Calculations on a neutral selenium vacancy defect (next to 2 Ni and 1 Rh) in RhNi3Se8 (space group P-3m1, trigonal) (calculated in a cell of 36 atoms) with r2SCAN+D3(BJ) yield a mean outward shift of the defect site's first shell of neighbours of 0.051 Å and a largest shift of a host atom of 0.102 Å.
With PBEsol, we obtain for Eu substituting for Sr in Sr4BiP2 (space group I-42d) (1 in 16) a density of states within about 0.4 eV of the Fermi level of 0.860 states/eV per atom, a spin polarisation near the Fermi level of 24.58 %, a net spin moment of the cell of 6.01 μB and a largest spin moment on one atom of 6.586 μB.
With r2SCAN-L, we obtain for a thin (100)-oriented layer of SrScHfPt2 (with a thickness of about 9 Å) a calculated band gap of 0.00 eV.
With MS-B86bl, we obtain for L12 Pt3In (space group Pm-3m) a density of states within about 0.4 eV of the Fermi level of 0.651 states/eV per atom.
With HSE06, we obtain for Sr2AuIn6 (space group P-3m1, trigonal) a density of states within about 0.4 eV of the Fermi level of 0.448 states/eV per atom.
Calculations on AgGaBr2I2 (space group P1) with r2SCAN yield a calculated widest gap near the Fermi level of 2.993 eV and a calculated gap between filled and empty levels of 2.993 eV.
With r2SCAN, we obtain for manganese replacing niobium in Hf2Ta3Nb2C7 (space group R-3m, rhombohedral) (Mn doping level: 25%) a lattice constant a of 3.183 Å, a lattice constant c of 54.21 Å, a mean distance from the doped site to its 6 nearest neighbours of 2.140 Å and a change in volume per atom of -1.565 %.
Calculations on lead replacing tin in CuSn2 (space group Fm-3m, cubic) (1 out of 16) with HSE06 (remark: doubtful) yield a density of states within about 0.4 eV of the Fermi level of 0.422 states/eV per atom.
Calculations on SnGe2 (space group Cmcm) with MS-B86bl yield a density of states within about 0.4 eV of the Fermi level of 0.187 states/eV per atom.
Calculations on the (100) surface of In2PAs (space group Pmn21) (4.2 Å film) with PBEsol yield an electron affinity of 3.63 eV.
With PET-OMat-S (machine-learned potential), we obtain for Mg2NiSi(11-20) surface (space group P63/mmc, hexagonal) (8.2-Å-thick slab) a surface energy of 1.11 J/m².
Calculations on I substituting for Se (3-fold site) in As2SSe2 (space group C2/m) (1 in 12) with rVV10 yield a substitution energy of 0.05 eV.